formula & symmetry & functional & heat of formation [eV atom⁻¹] \\
\hline
Gd$_3$InO$_6$ & Ia$\bar{3}$, #206 & r²SCAN+rVV10 & -3.28 \\